DFT results

PBEsol gives CaSn2S3 (space group P-3m1) (keeping the CaSn2Se3 lattice) (remark: without LO-TO splitting) a highest optical phonon frequency at Γ of 225 cm-1.